First-principles data

When the reaction H* + H* → H2(g) (recombinative desorption) at two top atoms that face each other across a trough (In-H and P-H) on otherwise clean (110)-oriented InP surface (A = 1.47 nm² per surface cell) is calculated with RPBE//r2SCAN+rVV10 (remark: not checked against measurements), the ΔE to the non-interacting products (reaction energy) is -0.31 eV, the ΔE<sub>rxn</sub> (adsorbed products, before desorption) is -0.26 eV and the desorption energy of the gaseous product is -0.04 eV.
When the elementary step SiI<sub>3</sub>OCH(CH<sub>3</sub>)<sub>2</sub>* → CH<sub>3</sub>CH(CH<sub>3</sub>)O* + SiI<sub>3</sub>* over the Si termination of C49-TiSi<sub>2</sub>(021) indexed with a < c < b is calculated with harmonic transition-state theory on rev-vdW-DF2 (remark: this method missed its lab check on barriers; only an estimate, as no saddle converged; further bonds break past the saddle), the lg(k<sub>fwd</sub>/s⁻¹) at 200 °C is 10.2, the lg(k<sub>fwd</sub>/s⁻¹) at 300 °C is 10.5, the lg(k<sub>fwd</sub>/s⁻¹) at 400 °C is 10.6 and the base-10 logarithm of the reactive sticking coefficient at 300 °C is -1.0.